{"compound": "5-layer WS2 slab with the stacking sequence AbA-CaC-AbA-CaC-AbA", "system": "site order: bottom to top, uppercase = anion", "method": "DFT-LDA", "remark": "not checked against measurements", "VBM relative to the vacuum level above [eV]": -5.315, "conduction-band minimum (CBM) measured from the upper-surface vacuum level [eV]": -4.351}
{"compound": "amorphous multicomponent oxide with In, Ga and Zn cations in a mole ratio of 5:1:6", "system": "O atom (bonded to 2 In and 1 Ga; 3.64 Å from the defect) at interstitial H (charge +1; as a hydroxyl; nearest metals Zn at 2.2 Å, Zn at 2.5 Å, In at 2.6 Å, In at 2.7 Å and Ga at 2.9 Å)", "method": "HSE06 on r2SCAN geometries", "remark": "such values missed their lab check; a learned potential made the glass", "C_Q(¹⁷O) [MHz]": 4.97}
{"compound": "H–Si(100)(2×1) with one Si–H bond per dimer atom", "system": "band of the rock of CH3 bonded to C (mixed with the C-C stretch of CH3 bonded to C; the higher in wavenumber of 2 such; one mode per cell) at the reacting site after the step Si-H* + Hf(NEtMe)4 → Si-NEtMe* + HfH(NEtMe)3, slab model with a cell area of 1.2 nm²", "method": "GGA-PBEsol", "remark": "not checked against measurements; the product may have lower forms", "IR intensity per cell with the field normal to the surface [km/mol]": 0.0}
{"compound": "V_O near the a-HfO2/1L-WSe2 interface", "system": "z = 2.0 Å into a-HfO2 (z = 0 at interface 2), bonding neighbors: 3 Hf", "method": "HISS", "remark": "one site in one model; one charge is only metastable; a lower structure may be missing; the same calculation in HSE06 missed its lab check", "trap level E_t(+2/+1) measured from E_V of the WSe2 monolayer [eV]": 1.89}